Computed values

Crystal & Symmetry & Case & Method & Remark & Mean electron mass [electron masses] \\
\hline
trigonal Ga$_5$AlP$_4$As$_2$ & P3m1 & - & r²SCAN+D3(BJ) & - & 0.25 \\
monoclinic Ag$_2$Au$_2$SnPbO$_4$ & C2 & - & DFT-PBEsol & - & 0.41 \\
orthorhombic GaAl$_4$N$_5$ & Imm2 & - & DFT-PBEsol & doubtful & 0.37 \\
orthorhombic In$_3$AlSbAs$_3$ & Amm2 & - & r²SCAN+rVV10 & - & 0.03 \\
orthorhombic Sc$_6$AlN$_7$ & Immm & - & r²SCAN+rVV10 & doubtful & 0.27 \\
rhombohedral PbGe$_4$S$_2$Se$_3$ & R3m & - & DFT-r2SCAN & - & 0.27 \\
PdPbBr6 & R-3m & - & DFT-r2SCAN & doubtful & 0.23 \\
monoclinic Cd$_4$Br$_5$Cl$_3$ & Pm & - & MS1 & - & 0.34 \\
monoclinic Zn$_3$NCl$_2$I & Pm & - & GLLB-SC & - & 0.30 \\
tetragonal SrYNO & P4/mmm & - & TM & doubtful & 0.24 \\
Cd2Hg2ZnTe5 & Imm2 & - & DFT-r2SCAN & - & 0.04 \\
CsZnAgSe2 & Cmme & - & DFT (LDA) & - & 0.23 \\
tetragonal AgScSe$_2$ & I-42d & - & AM05 & - & 1.06 \\
monoclinic Ca$_2$MgTeO$_6$ & C2/m & - & DFT-PBEsol & - & 0.52 \\
tetragonal SrCaO$_2$ & P4/nmm & 2 + 2 superlattice & MVS & doubtful & 0.53 \\
orthorhombic Al$_2$Ga$_3$N$_3$O$_3$ & Pmm2 & - & r²SCAN+D3(BJ) & - & 0.29 \\